First-principles data

gaseous BBr3(OMe2), name: tribromo(dimethyl ether)boron / ωB97X-D3(BJ) / center-to-ligand d_min(B–Br): 1.978 angstrom / max. central atom-ligand distance d(B-Br): 1.991 angstrom / boron–oxygen distance: 1.598 angstrom / min ∠Br-B-Br: 111 degrees / widest angle at boron between two B–Br bonds: 113 degrees / min ∠Br-B-O: 106 degrees